First-principles data

rhombohedral S3 Se2 Zn5 (space group R3m, rhombohedral) by MACE-MPA-0 (machine-learned potential) → enthalpy of formation -0.76 eV atom⁻¹
tetragonal Al2 Se1 Te1 (space group P4/mmm, tetragonal) by r²SCAN → enthalpy of formation 0.14 eV atom⁻¹